Simulation summary

At the ωB97M-V/SMD//B3LYP-D4 level, the second TS in the HF2⁻ cleavage of the Si-C bond of Si(OH)3-CH3 in water (cluster model of low-k organosilicate) (6 further explicit waters, etchant at 1 mol/L, associative path; at this point: Si-C breaks and H transfer) shows a Wiberg bond order between the central Si and the leaving C of 0.40, a partial charge on the central Si from IAO population analysis of 1.86 e and a q_IAO(leaving C) of -0.94 e.

According to ωB97M-V/SMD//B3LYP-D4, the intermediate in the aqueous cleavage of the Si-C bond of Si(OH)F2-CH2SiH3 (a cluster model of SiC or SiCO) by NH2O⁻ (3 further explicit waters, etchant at 1 mol/L, associative path; at this point: adduct) has a Wiberg bond order between the central Si and the leaving C of 0.67, a partial charge on the central Si from IAO population analysis of 1.79 e and a q_IAO(leaving C) of -1.10 e.

According to ωB97M-V/SMD//B3LYP-D4, the second transition state in the aqueous cleavage of the Si-C bond of Si(OH)3-C2H5 (a cluster model of a low-k film, as made or after a plasma) by HF2⁻ (3 further explicit waters, etchant at 1 mol/L, associative path; at this point: Si-C breaks and H transfer) has a Wiberg bond order between the central Si and the leaving C of 0.43, a partial charge on the central Si from IAO population analysis of 1.86 e and a q_IAO(leaving C) of -0.71 e.